CuCrP2Se6 [C2] by r2SCAN+rVV10 → E_f -0.34 eV atom⁻¹
magnesium tungsten oxide Mg3WO6 [R-3] by r²SCAN → E_f -2.75 eV atom⁻¹
Dy2OS2 [P21/c] by r²SCAN → E_f -2.98 eV atom⁻¹
MnInGaF6 [P312] by r2SCAN+U → E_f -2.67 eV atom⁻¹
InSbS3 [C2/m] by r2SCAN+rVV10 → E_f -0.46 eV atom⁻¹
silver indium sulfide [R-3m] by r²SCAN → E_f -0.53 eV atom⁻¹
scandium nickel telluride Sc6NiTe2 [P-62m] by r²SCAN → E_f -0.74 eV atom⁻¹
lithium samarium osmium oxide LiSm2OsO6 [P21/c] by r²SCAN → E_f -2.71 eV atom⁻¹